Relaxed structures from a DFT study of these cases:
- trichloro(cyclopentadienyl)hafnium adsorbed on a full inhibitor layer of butanethiol (bound by BuSH + OH* → C4H9S* + H2O; 3.3 per nm²) on amorphous HfO2 with 6.7 OH per nm²
- the reaction O-H* + HfCpCl3 → O-Hf(C5H5)Cl2* + HCl (HfCpCl3 = trichloro(cyclopentadienyl)hafnium) at a full inhibitor layer of butanethiol (bound by BuSH + OH* → C4H9S* + H2O; 3.3 per nm²) on amorphous HfO2 with 6.7 OH per nm²
- the reaction [C4H9S]* + HfCpCl3 → Cl* + [C4H9S]Hf(C5H5)Cl2 (HfCpCl3 = trichloro(cyclopentadienyl)hafnium) at a full inhibitor layer of butanethiol (bound by BuSH + OH* → C4H9S* + H2O; 3.3 per nm²) on amorphous HfO2 with 6.7 OH per nm²
- the reaction O-H* + HfCpCl3 → O-HfCl3* + CpH (HfCpCl3 = trichloro(cyclopentadienyl)hafnium) at a full inhibitor layer of butanethiol (bound by BuSH + OH* → C4H9S* + H2O; 3.3 per nm²) on amorphous HfO2 with 6.7 OH per nm²
- trichloro(cyclopentadienyl)hafnium adsorbed on a full inhibitor layer of butanethiol (bound by BuSH + OH* → C4H9S* + H2O; 3.3 per nm²), less one molecule per cell, on amorphous HfO2 with 6.7 OH per nm²
- the reaction O-H* + HfCpCl3 → O-Hf(C5H5)Cl2* + HCl (HfCpCl3 = trichloro(cyclopentadienyl)hafnium) at a full inhibitor layer of butanethiol (bound by BuSH + OH* → C4H9S* + H2O; 3.3 per nm²), less one molecule per cell, on amorphous HfO2 with 6.7 OH per nm²
- the reaction [C4H9S]* + HfCpCl3 → Cl* + [C4H9S]Hf(C5H5)Cl2 (HfCpCl3 = trichloro(cyclopentadienyl)hafnium) at a full inhibitor layer of butanethiol (bound by BuSH + OH* → C4H9S* + H2O; 3.3 per nm²), less one molecule per cell, on amorphous HfO2 with 6.7 OH per nm²
- the reaction O-H* + HfCpCl3 → O-HfCl3* + CpH (HfCpCl3 = trichloro(cyclopentadienyl)hafnium) at a full inhibitor layer of butanethiol (bound by BuSH + OH* → C4H9S* + H2O; 3.3 per nm²), less one molecule per cell, on amorphous HfO2 with 6.7 OH per nm²

They can include metastable forms and reference structures, such as a clean host or a free molecule. Learned potentials proposed many of the starting structures, and made any amorphous part.

A slab (C21Cl2H50Hf29O59S4), relaxed in r2SCAN+rVV10 with the first 49 atoms held:
165
Lattice="11.0452 0 0 -0.3012 10.8186 0 0 0 32.5" pbc="T T F"
H 3.936 6.808 6
O 4.147 7.473 6.655
H 0.503 1.544 7.021
H 2.618 3.776 7.005
O 1.034 0.885 7.479
O 1.971 3.436 7.627
H 6.892 8.544 7.691
O 1.544 9.102 7.869
O 9.528 8.735 8.066
Hf 3.057 7.979 8.209
H 4.377 10.627 8.22
O 2.018 6.307 8.3
O 4.565 9.685 8.312
O 6.901 8.257 8.61
Hf -0.088 9.996 8.559
O 10.165 4.413 8.75
Hf 2.333 1.742 8.914
O 4.261 1.958 8.916
Hf 1.026 4.792 8.981
H 6.879 6.044 8.958
O 9.872 0.572 9.287
O 6.962 5.309 9.578
O 7.571 2.533 9.751
Hf 8.725 8.243 9.782
O 1.72 0.124 9.932
Hf 5.617 9.168 10.042
O 1.548 3.061 10.13
Hf 8.717 4.309 10.109
O 3.958 7.954 10.117
Hf 5.618 2.347 10.356
O 9.403 6.454 10.389
O 10.53 9.066 10.431
O 5.564 0.263 10.567
Hf 8.797 1.012 10.78
O 7.66 9.826 10.836
O 0.983 5.385 10.872
O 5.046 4.194 10.951
O 6.887 7.56 10.973
O 9.74 2.813 11.216
Hf 6.206 5.764 11.69
O 1.466 8.172 11.661
Hf 0.733 10.249 11.7
Hf -0.152 6.857 11.828
Hf 0.517 3.438 11.92
O 7.726 4.499 11.956
O 4.279 2.079 12.061
O 6.846 1.814 12.203
Hf 3.387 7.977 12.179
O 5.192 9.052 12.168
O 9.968 0.184 12.259
O 1.007 1.493 12.352
O 4.195 6.157 12.354
O 10.273 5.051 12.609
O 2.809 10.175 12.595
Hf 5.139 0.318 12.684
Hf 7.384 8.709 12.735
Hf 4.043 3.98 12.806
O 9.413 8.122 12.81
O 2.049 4.102 13.131
O 6.821 6.867 13.391
O 6.677 10.444 13.518
Hf 7.406 3.167 13.582
O 5.798 4.372 13.621
O 0.439 9.913 13.72
O 0.419 6.841 13.946
Hf 10.775 1.07 13.989
O -0.049 3.151 14.189
O 8.841 1.771 14.302
O 3.022 8.069 14.303
O 3.802 2.78 14.533
O 4.427 0.142 14.65
Hf 10.266 5.134 14.592
O 8.266 4.718 14.845
Hf 10.148 8.607 14.755
Hf 2.241 10.061 14.75
O 7.879 8.705 14.922
O 6.461 1.857 14.985
Hf 1.908 3.34 15.049
H 4.803 7.218 14.997
O 1.562 1.228 15.067
Hf 7.884 0.204 15.157
O 3.292 5.288 15.169
Hf 7.481 6.636 15.27
O 9.586 10.521 15.354
Hf 1.868 6.813 15.502
O 9.494 6.828 15.568
O 5.367 6.883 15.718
O 0.818 4.979 15.822
O 0.951 8.642 15.83
Hf 4.663 1.718 15.955
H 6.484 3.584 16.5
O 5.545 3.544 16.711
Hf 4.458 5.311 16.794
O 3.037 3.183 16.895
H 1.091 0.821 17.294
S 2.98 10.642 17.276
S 6.705 0.499 17.397
O 2.87 6.563 17.423
H 2.567 3.074 17.733
S 6.908 6.141 17.714
H 0.797 9.979 17.865
C 1.601 0.127 17.964
H 8.895 4.827 18.035
H 5.961 9.008 17.971
H 7.424 3.864 18.288
Cl -0.081 6.864 18.299
C 7.907 4.821 18.5
C 6.246 9.896 18.539
H 8.308 9.295 18.667
H 3.855 2.449 19.023
Hf 2.067 6.218 19.243
H 5.415 10.152 19.198
H 10.583 1.406 19.262
C 7.523 9.676 19.332
C 1.535 0.612 19.399
H 5.54 2.795 19.351
S 4.337 4.817 19.383
H 3.129 9.119 19.409
H 1.978 1.605 19.501
H 10.347 10.52 19.644
C 4.518 3.023 19.669
Cl 1.068 4.065 19.698
H 7.879 10.639 19.716
C 0.08 0.665 19.86
C 8.024 5.02 20.003
H 6.94 7.758 20.1
H 1.798 10.772 20.061
H 9.485 3.454 20.219
H 8.689 5.866 20.198
C 2.796 8.409 20.154
H 0.603 8.787 20.281
H 7.041 5.276 20.414
H 4.249 0.554 20.487
C 7.321 8.707 20.492
H 7.838 2.954 20.577
H 4.66 7.3 20.637
H 9.379 8.054 20.601
C 1.465 8.225 20.601
C 8.557 3.774 20.702
C 3.601 7.44 20.789
C 4.304 2.608 21.112
H 5.782 1.045 21.179
H 6.551 9.106 21.164
C 10.988 0.984 21.341
C 4.696 1.142 21.297
C 8.61 8.461 21.264
H 3.251 2.752 21.38
C 1.451 7.143 21.514
H 9.938 1.03 21.641
H 0.398 1.949 21.577
C 2.769 6.653 21.626
H 8.995 9.39 21.694
H 4.896 3.242 21.78
H 0.433 0.22 21.951
H 0.575 6.738 21.999
H 8.461 7.75 22.08
C 8.813 4.027 22.181
H 3.086 5.801 22.208
H 9.578 4.797 22.309
C 4.256 0.571 22.637
H 3.168 0.612 22.733
H 9.159 3.129 22.693
H 7.906 4.375 22.683
H 4.258 10.346 22.745
H 4.686 1.136 23.468

A slab (C16H46Hf28O59S4), relaxed in r2SCAN+rVV10 with the first 49 atoms held:
153
Lattice="11.0452 0 0 -0.3012 10.8186 0 0 0 30" pbc="T T F"
H 3.936 6.808 6
O 4.147 7.473 6.655
H 0.503 1.544 7.021
H 2.618 3.776 7.005
O 1.034 0.885 7.479
O 1.971 3.436 7.627
H 6.892 8.544 7.691
O 1.544 9.102 7.87
O 9.528 8.735 8.066
Hf 3.057 7.979 8.209
H 4.377 10.627 8.22
O 2.018 6.307 8.3
O 4.565 9.685 8.312
O 6.901 8.257 8.61
Hf -0.088 9.996 8.559
O 10.165 4.413 8.75
Hf 2.333 1.742 8.914
O 4.261 1.958 8.916
Hf 1.026 4.792 8.981
H 6.879 6.044 8.958
O 9.872 0.572 9.287
O 6.962 5.309 9.578
O 7.571 2.533 9.751
Hf 8.725 8.243 9.782
O 1.72 0.124 9.932
Hf 5.617 9.168 10.042
O 1.548 3.061 10.13
Hf 8.717 4.309 10.109
O 3.958 7.954 10.117
Hf 5.618 2.347 10.356
O 9.403 6.454 10.389
O 10.53 9.066 10.431
O 5.564 0.263 10.567
Hf 8.797 1.012 10.78
O 7.66 9.826 10.836
O 0.983 5.385 10.872
O 5.046 4.194 10.951
O 6.887 7.56 10.973
O 9.74 2.813 11.216
Hf 6.206 5.764 11.69
O 1.466 8.172 11.661
Hf 0.733 10.249 11.7
Hf -0.152 6.857 11.828
Hf 0.517 3.438 11.92
O 7.726 4.499 11.956
O 4.279 2.079 12.061
O 6.846 1.814 12.203
Hf 3.387 7.977 12.179
O 5.192 9.052 12.168
O 9.965 0.188 12.263
O 1.004 1.499 12.359
O 4.176 6.149 12.357
O 10.277 5.03 12.604
O 2.801 10.186 12.591
Hf 5.128 0.315 12.682
Hf 7.373 8.717 12.738
Hf 4.022 3.962 12.801
O 9.394 8.117 12.796
O 2.039 4.134 13.186
O 6.813 6.872 13.402
O 6.656 10.449 13.545
Hf 7.376 3.182 13.6
O 5.772 4.389 13.616
O 0.424 9.897 13.709
O 0.398 6.844 13.899
Hf 10.774 1.071 13.993
O 8.835 1.794 14.287
O -0.031 3.139 14.257
O 3.05 8.067 14.264
O 3.786 2.767 14.534
O 4.419 0.152 14.646
Hf 10.281 5.124 14.584
Hf 10.132 8.611 14.734
Hf 2.224 10.082 14.745
O 8.279 4.743 14.812
O 7.897 8.705 14.915
O 6.454 1.924 15.049
O 1.569 1.159 15.058
Hf 1.926 3.311 15.143
Hf 7.879 0.256 15.16
H 4.899 7.548 15.226
Hf 7.505 6.659 15.269
O 3.313 5.21 15.425
Hf 1.897 6.816 15.396
O 9.576 10.533 15.353
O 9.521 6.832 15.595
O 0.829 5.026 15.834
O 0.919 8.589 15.807
O 5.487 7.093 15.857
Hf 4.618 1.706 15.995
O 5.334 3.592 16.838
H 6.298 3.571 16.803
O 2.851 2.681 16.94
Hf 4.53 5.534 16.926
H 8.108 3.839 17.14
O 3.008 7.062 17.158
S 3.103 10.428 17.229
S 6.781 0.505 17.429
H 1.183 0.463 17.525
H 10.439 3.094 17.473
H 3.079 7.93 17.584
H 2.934 3.283 17.711
H 9.922 5.515 17.743
S 7.083 5.946 17.744
H 0.964 8.77 18.015
H 7.358 9.167 17.995
C 8.088 4.441 18.057
H 5.595 9.199 18.113
C 1.588 10.798 18.204
C 9.519 4.782 18.448
C 6.507 9.742 18.367
C 10.425 3.552 18.474
H 10.013 10.205 18.6
H 0.404 3.887 18.668
H 7.58 3.869 18.835
H 9.928 7.731 18.767
C 1.002 9.526 18.8
H 2.168 0.708 18.969
H 9.064 2.031 19.238
H 5.099 3.104 19.198
S 3.528 4.953 19.156
C 10.631 9.692 19.347
H 9.521 5.266 19.431
C 10.013 2.505 19.5
H 10.761 1.715 19.569
H 1.657 9.142 19.588
C 10.022 8.334 19.674
H 4.021 9.025 19.742
H 5.301 0.554 19.925
C 6.637 9.973 19.865
C 4.596 3.697 19.964
H 7.494 10.629 20.046
H 9.029 8.425 20.117
H 10.634 10.331 20.237
H 6.875 9.007 20.328
H 6.216 5.052 20.353
H 10.653 7.778 20.372
H 3.93 3.03 20.517
H 9.906 2.954 20.492
C 5.378 10.534 20.522
H 6.999 2.674 20.742
C 4.292 9.481 20.697
C 5.617 4.318 20.905
H 3.383 9.912 21.121
H 4.627 8.681 21.361
H 5.941 0.13 21.499
C 6.531 3.271 21.534
H 5.097 4.88 21.688
H 8.223 4.591 21.842
H 5.928 2.569 22.12
C 7.606 3.892 22.414
H 8.267 3.134 22.838
H 7.161 4.449 23.242

A slab (C21Cl3H51Hf29O59S4), relaxed in r2SCAN+rVV10 with the first 49 atoms held:
167
Lattice="11.0452 0 0 -0.3012 10.8186 0 0 0 32.5" pbc="T T F"
H 3.936 6.808 6
O 4.147 7.473 6.655
H 0.503 1.544 7.021
H 2.618 3.776 7.005
O 1.034 0.885 7.479
O 1.971 3.436 7.627
H 6.892 8.544 7.691
O 1.544 9.102 7.869
O 9.528 8.735 8.066
Hf 3.057 7.979 8.209
H 4.377 10.627 8.22
O 2.018 6.307 8.3
O 4.565 9.685 8.312
O 6.901 8.257 8.61
Hf -0.088 9.996 8.559
O 10.165 4.413 8.75
Hf 2.333 1.742 8.914
O 4.261 1.958 8.916
Hf 1.026 4.792 8.981
H 6.879 6.044 8.958
O 9.872 0.572 9.287
O 6.962 5.309 9.578
O 7.571 2.533 9.751
Hf 8.725 8.243 9.782
O 1.72 0.124 9.932
Hf 5.617 9.168 10.042
O 1.548 3.061 10.13
Hf 8.717 4.309 10.109
O 3.958 7.954 10.117
Hf 5.618 2.347 10.356
O 9.403 6.454 10.389
O 10.53 9.066 10.431
O 5.564 0.263 10.567
Hf 8.797 1.012 10.78
O 7.66 9.826 10.836
O 0.983 5.385 10.872
O 5.046 4.194 10.951
O 6.887 7.56 10.973
O 9.74 2.813 11.216
Hf 6.206 5.764 11.69
O 1.466 8.172 11.661
Hf 0.733 10.249 11.7
Hf -0.152 6.857 11.828
Hf 0.517 3.438 11.92
O 7.726 4.499 11.956
O 4.279 2.079 12.061
O 6.846 1.814 12.203
Hf 3.387 7.977 12.179
O 5.192 9.052 12.168
O 9.973 0.187 12.25
O 1.009 1.502 12.352
O 4.168 6.148 12.353
O 10.276 5.034 12.595
O 2.801 10.181 12.592
Hf 5.126 0.314 12.682
Hf 7.364 8.709 12.75
Hf 4.02 3.963 12.792
O 9.385 8.109 12.802
O 2.04 4.164 13.197
O 6.779 6.874 13.416
Hf 7.371 3.186 13.596
O 5.768 4.393 13.6
O 6.653 10.449 13.553
O 0.421 9.886 13.708
O 0.4 6.845 13.906
Hf 10.76 1.068 13.976
O -0.037 3.14 14.232
O 8.827 1.797 14.291
O 3.057 8.064 14.284
O 3.779 2.793 14.533
O 4.41 0.165 14.643
Hf 10.28 5.126 14.572
Hf 10.127 8.598 14.739
Hf 2.217 10.08 14.747
O 8.28 4.743 14.783
O 7.88 8.686 14.93
O 1.548 1.158 15.035
O 6.451 1.942 15.047
Hf 1.916 3.301 15.131
Hf 7.862 0.265 15.17
Hf 7.49 6.638 15.281
H 4.891 7.493 15.338
O 9.554 10.529 15.314
Hf 1.903 6.812 15.411
O 3.353 5.258 15.576
O 9.51 6.819 15.588
O 0.833 5.014 15.819
O 0.918 8.586 15.822
Hf 4.622 1.721 15.993
O 5.479 7.051 15.978
H 6.24 3.638 16.822
O 2.833 2.658 16.89
O 5.277 3.619 16.863
H 8.205 3.724 16.97
Hf 4.494 5.578 17.138
S 3.048 10.495 17.232
O 2.841 6.97 17.288
S 6.759 0.545 17.443
H 1.198 0.706 17.401
H 10.547 2.906 17.418
H 10.257 9.9 17.391
H 10.021 5.365 17.59
S 7.178 5.798 17.716
H 2.837 3.006 17.801
H 2.93 7.79 17.796
C 8.196 4.283 17.913
H 6.888 9.036 17.856
C 1.835 0.207 18.132
C 9.622 4.644 18.308
H 10.346 7.587 18.32
C 10.547 3.431 18.386
H 5.274 9.516 18.359
C 6.324 9.797 18.398
H 0.526 3.793 18.529
H 1.289 8.92 18.519
C 10.377 9.738 18.463
H 8.759 8.279 18.616
H 7.718 3.665 18.675
C 0.811 9.858 18.81
H 2.16 0.956 18.855
C 9.818 8.38 18.856
H 9.811 10.539 18.948
H 5.512 2.819 19.153
H 1.374 6.563 19.178
H 9.249 1.928 19.275
H 9.605 5.159 19.274
S 3.578 4.236 19.367
C 10.184 2.451 19.493
H 10.961 1.696 19.621
Cl 4.691 7.165 19.558
C 6.821 9.921 19.83
H 7.872 10.222 19.823
H 9.932 8.19 19.927
H 0.92 9.94 19.893
H 4.025 10.496 19.945
C 5.054 3.331 20.001
H 6.504 4.939 20.025
H 6.403 1.067 20.251
C 1.358 6.611 20.257
H 6.783 8.917 20.267
H 10.061 2.967 20.448
C 6.331 0.073 20.697
H 4.65 2.587 20.687
C 6.053 4.226 20.718
H 2.273 8.596 20.701
H 7.664 2.798 20.791
H 0.577 4.604 20.829
C 4.565 10.523 20.896
C 0.928 5.581 21.125
C 1.818 7.687 21.056
Hf 3.392 5.874 21.414
H 4.478 9.539 21.362
H 4.367 0.429 21.546
C 7.125 3.456 21.479
H 5.556 4.844 21.482
H 8.59 5.061 21.454
H 6.822 0.142 21.672
H 6.642 2.804 22.213
C 8.1 4.399 22.174
C 1.665 7.32 22.413
C 1.118 6.019 22.455
H 8.876 3.846 22.706
Cl 3.373 3.876 22.746
H 7.58 5.031 22.896
Cl 4.834 7.047 22.907
H 0.925 5.441 23.343
H 1.959 7.914 23.264

A slab (C12ClH37Hf28O59S3), relaxed in r2SCAN+rVV10 with the first 49 atoms held:
140
Lattice="11.0452 0 0 -0.3012 10.8186 0 0 0 32.5" pbc="T T F"
H 3.936 6.808 6
O 4.147 7.473 6.655
H 0.503 1.544 7.021
H 2.618 3.776 7.005
O 1.034 0.885 7.479
O 1.971 3.436 7.627
H 6.892 8.544 7.691
O 1.544 9.102 7.869
O 9.528 8.735 8.066
Hf 3.057 7.979 8.209
H 4.377 10.627 8.22
O 2.018 6.307 8.3
O 4.565 9.685 8.312
O 6.901 8.257 8.61
Hf -0.088 9.996 8.559
O 10.165 4.413 8.75
Hf 2.333 1.742 8.914
O 4.261 1.958 8.916
Hf 1.026 4.792 8.981
H 6.879 6.044 8.958
O 9.872 0.572 9.287
O 6.962 5.309 9.578
O 7.571 2.533 9.751
Hf 8.725 8.243 9.782
O 1.72 0.124 9.932
Hf 5.617 9.168 10.042
O 1.548 3.061 10.13
Hf 8.717 4.309 10.109
O 3.958 7.954 10.117
Hf 5.618 2.347 10.356
O 9.403 6.454 10.389
O 10.53 9.066 10.431
O 5.564 0.263 10.567
Hf 8.797 1.012 10.78
O 7.66 9.826 10.836
O 0.983 5.385 10.872
O 5.046 4.194 10.951
O 6.887 7.56 10.973
O 9.74 2.813 11.216
Hf 6.206 5.764 11.69
O 1.466 8.172 11.661
Hf 0.733 10.249 11.7
Hf -0.152 6.857 11.828
Hf 0.517 3.438 11.92
O 7.726 4.499 11.956
O 4.279 2.079 12.061
O 6.846 1.814 12.203
Hf 3.387 7.977 12.179
O 5.192 9.052 12.168
O 9.969 0.19 12.26
O 1.006 1.503 12.359
O 4.176 6.149 12.359
O 10.279 5.031 12.607
O 2.801 10.186 12.59
Hf 5.137 0.317 12.682
Hf 7.374 8.713 12.738
Hf 4.021 3.961 12.798
O 9.393 8.118 12.796
O 2.037 4.139 13.192
O 6.817 6.869 13.402
O 6.662 10.446 13.542
Hf 7.376 3.182 13.601
O 5.771 4.388 13.608
O 0.424 9.898 13.709
O 0.396 6.85 13.903
Hf 10.775 1.071 13.992
O 8.837 1.791 14.286
O -0.03 3.141 14.264
O 3.043 8.065 14.263
O 3.783 2.778 14.538
O 4.418 0.161 14.64
Hf 10.279 5.126 14.588
Hf 10.129 8.61 14.737
Hf 2.226 10.091 14.739
O 8.277 4.74 14.822
O 7.894 8.701 14.919
O 6.455 1.914 15.03
O 1.569 1.163 15.058
Hf 1.924 3.318 15.148
Hf 7.883 0.248 15.16
H 4.876 7.485 15.178
Hf 7.501 6.652 15.274
Hf 1.887 6.832 15.409
O 9.577 10.532 15.352
O 3.299 5.212 15.459
O 9.518 6.832 15.598
O 0.824 5.034 15.841
O 5.465 7.048 15.82
O 0.912 8.597 15.816
Hf 4.633 1.717 15.991
O 5.333 3.619 16.804
O 2.857 2.68 16.938
H 6.292 3.587 16.879
Hf 4.504 5.552 16.951
O 3.034 7.123 17.143
H 8.048 3.866 17.239
S 3.11 10.434 17.217
S 6.783 0.565 17.418
H 1.174 0.429 17.501
H 10.366 3.132 17.511
H 3.126 8.019 17.512
H 2.952 3.168 17.772
H 9.878 5.556 17.763
S 7.051 6.006 17.766
C 8.042 4.504 18.131
H 1.009 8.763 18.089
H 7.192 9.208 18.154
C 1.598 10.809 18.191
C 10.376 3.597 18.508
C 9.484 4.838 18.489
H 5.472 9.483 18.454
C 6.465 9.927 18.537
H 0.362 3.92 18.681
H 10.059 10.224 18.653
C 1.047 9.55 18.843
H 2.168 0.752 18.926
H 7.531 3.973 18.935
H 9.968 7.757 18.873
Cl 3.632 4.873 19.126
H 8.998 2.119 19.318
C 10.684 9.725 19.405
C 9.969 2.564 19.549
H 9.512 5.333 19.464
H 10.695 1.752 19.595
H 1.726 9.209 19.633
C 10.067 8.38 19.766
H 3.97 10.449 19.846
H 6.063 1.377 20.028
C 6.802 10.312 19.972
H 7.812 10.731 19.997
H 9.076 8.487 20.208
H 10.699 10.383 20.281
H 9.907 3.015 20.543
H 10.696 7.838 20.477
C 6.121 0.461 20.626
H 6.832 9.382 20.554
C 4.426 10.691 20.808
H 4.066 0.573 21.319
H 4.463 9.773 21.399
H 6.525 0.756 21.598

A molecule (C9Cl2H14HfS), relaxed in r2SCAN+rVV10:
27
C9Cl2H14HfS
C 2.424 -1.285 -3.749
C 2.444 -0.436 -2.485
C 1.052 0.044 -2.09
C 1.079 0.887 -0.828
S -0.602 1.46 -0.34
H 3.425 -1.625 -4.019
H 1.796 -2.167 -3.615
H 2.025 -0.719 -4.594
H 3.102 0.428 -2.628
H 2.871 -1.015 -1.658
H 0.611 0.628 -2.904
H 0.396 -0.817 -1.929
H 1.688 1.786 -0.95
H 1.545 0.317 -0.012
Hf -0.563 0.128 1.642
C -2.176 1.49 2.945
C -2.86 1.093 1.772
C -2.998 -0.315 1.802
C -2.403 -0.788 2.995
C -1.895 0.33 3.703
H -1.883 2.498 3.198
H -3.202 1.746 0.985
H -3.442 -0.925 1.03
H -2.322 -1.821 3.295
H -1.356 0.299 4.637
Cl 1.31 0.834 2.881
Cl -0.067 -2.057 0.918

A slab (C17Cl3H43Hf29O60S3), relaxed in r2SCAN+rVV10 with the first 49 atoms held:
155
Lattice="11.0452 0 0 -0.3012 10.8186 0 0 0 30" pbc="T T F"
H 3.936 6.808 6
O 4.147 7.473 6.655
H 0.503 1.544 7.021
H 2.618 3.776 7.005
O 1.034 0.885 7.479
O 1.971 3.436 7.627
H 6.892 8.544 7.691
O 1.544 9.102 7.87
O 9.528 8.735 8.066
Hf 3.057 7.979 8.209
H 4.377 10.627 8.22
O 2.018 6.307 8.3
O 4.565 9.685 8.312
O 6.901 8.257 8.61
Hf -0.088 9.996 8.559
O 10.165 4.413 8.75
Hf 2.333 1.742 8.914
O 4.261 1.958 8.916
Hf 1.026 4.792 8.981
H 6.879 6.044 8.958
O 9.872 0.572 9.287
O 6.962 5.309 9.578
O 7.571 2.533 9.751
Hf 8.725 8.243 9.782
O 1.72 0.124 9.932
Hf 5.617 9.168 10.042
O 1.548 3.061 10.13
Hf 8.717 4.309 10.109
O 3.958 7.954 10.117
Hf 5.618 2.347 10.356
O 9.403 6.454 10.389
O 10.53 9.066 10.431
O 5.564 0.263 10.567
Hf 8.797 1.012 10.78
O 7.66 9.826 10.836
O 0.983 5.385 10.872
O 5.046 4.194 10.951
O 6.887 7.56 10.973
O 9.74 2.813 11.216
Hf 6.206 5.764 11.69
O 1.466 8.172 11.661
Hf 0.733 10.249 11.7
Hf -0.152 6.857 11.828
Hf 0.517 3.438 11.92
O 7.726 4.499 11.956
O 4.279 2.079 12.061
O 6.846 1.814 12.203
Hf 3.387 7.977 12.179
O 5.192 9.052 12.168
O 9.97 0.192 12.258
O 1.013 1.503 12.366
O 4.17 6.146 12.356
O 10.279 5.031 12.596
O 2.799 10.183 12.59
Hf 5.138 0.317 12.683
Hf 7.371 8.711 12.742
Hf 4.026 3.961 12.801
O 9.39 8.116 12.795
O 2.042 4.154 13.198
O 6.799 6.872 13.407
O 6.658 10.448 13.547
Hf 7.38 3.181 13.597
O 5.775 4.385 13.605
O 0.422 9.903 13.71
O 0.393 6.847 13.9
Hf 10.768 1.07 13.993
O -0.03 3.142 14.237
O 8.832 1.784 14.298
O 3.039 8.075 14.267
O 4.405 0.174 14.638
O 3.778 2.798 14.557
Hf 10.275 5.131 14.577
Hf 10.131 8.606 14.739
Hf 2.224 10.074 14.735
O 8.282 4.743 14.78
O 7.893 8.708 14.92
O 6.45 1.924 15.034
O 1.542 1.17 15.091
Hf 1.914 3.319 15.131
Hf 7.886 0.231 15.172
Hf 7.497 6.644 15.277
H 4.925 7.595 15.298
Hf 1.893 6.813 15.403
O 9.579 10.53 15.359
O 3.312 5.237 15.534
O 9.513 6.829 15.591
O 0.811 5.014 15.838
O 0.908 8.596 15.813
O 5.5 7.112 15.916
Hf 4.65 1.718 15.998
O 5.247 3.64 16.807
H 6.208 3.648 16.752
H 8.079 3.667 16.921
O 2.82 2.658 16.991
Hf 4.498 5.628 17.065
O 2.921 7.098 17.176
S 3.138 10.393 17.209
S 6.763 0.596 17.407
H 2.3 1.977 17.434
H 1.172 0.315 17.581
H 10.35 2.63 17.566
H 3.016 7.952 17.621
S 7.155 5.777 17.688
C 8.011 4.172 17.891
H 9.992 5.036 17.88
H 0.984 8.684 18.161
C 1.65 10.716 18.232
H 3.211 3.759 18.256
H 6.922 9.241 18.362
C 9.397 4.338 18.48
C 10.113 2.993 18.577
H 7.395 3.569 18.562
O 3.484 4.63 18.637
C 6.375 10.124 18.701
H 5.321 9.855 18.782
C 1.119 9.464 18.913
H 10.122 10.115 18.858
H 2.242 0.638 18.982
H 9.436 2.249 19.01
H 1.011 3.849 19.002
C 0.327 3.104 19.418
H 10.097 7.676 19.431
H 0.861 2.155 19.496
H 9.302 4.78 19.477
Cl 4.741 6.967 19.496
H 1.857 9.101 19.639
C -0.221 9.711 19.599
H 7.994 10.817 19.939
C 6.915 10.646 20.023
H 6.759 0.798 20.242
C 10.255 8.435 20.204
Cl 4.214 2.283 20.255
H 0.067 3.417 20.432
H -0.113 10.481 20.372
Hf 4.229 4.704 20.575
H 9.296 8.611 20.694
H 1.216 5.542 20.819
H -0.108 8.017 20.949
H 7.009 8.686 20.926
Cl 6.528 4.611 21.179
C 6.63 9.684 21.172
H 5.545 9.573 21.279
C 2.025 5.372 21.515
H 2.953 7.387 21.688
H 1.898 3.185 21.937
C 2.941 6.348 21.977
C 2.377 4.135 22.108
H 8.321 10.263 22.401
C 7.235 10.172 22.481
H 7.143 0.338 22.746
C 3.86 5.717 22.844
C 3.516 4.348 22.922
H 4.707 6.187 23.32
H 7.019 9.489 23.304
H 4.053 3.586 23.466
